Calculated properties

With PBEsol ΔSCF on r2SCAN+rVV10 geometries, we obtain for a surface Ru atom (bonded to 6 Al and 4 Ru, and to Cl of the adsorbate; level with the adsorbate-free surface's top heavy atom; one of 2 alike) beside reacted NbCl5 (split into Cl3Nb (on Al and Ru) and 2 × Cl (on Al and Ru)) on bare RuAl(110) (coverage 1.00 per nm²) (remark: its lab check passed, but had no case like this; other products may be lower) an E_B(Ru 3d5/2) − E_B(substrate Ru 3d5/2) of 0.00 eV.